Calculated properties

With MVS, we obtain for the Y6BSe3S2 (010) surface (C2/m) (11.7 Å slab) a work function of 2.3 eV.

Calculations on the CoGa2 (100) surface (I4/mmm) (7.9 Å slab) with r²SCAN+rVV10 yield a work function of 4.7 eV.

With vdW-DF-C09, we obtain for the AuZn5 (10-10) surface (P-62m) (4.1 Å slab) a work function of 3.2 eV.

With GGA-PBEsol, we obtain for the Mg4Sn3 (100) surface (Immm) (4.9 Å slab) a work function of 3.9 eV.